Calculated properties

Compound & Symmetry & Case & Theory & Substitutional energy [eV] \\
\hline
Mg1 Pd9 Ta2 & #123 & Nb_{Ta}, 1/8 substitution & PBEsol & 0.3 \\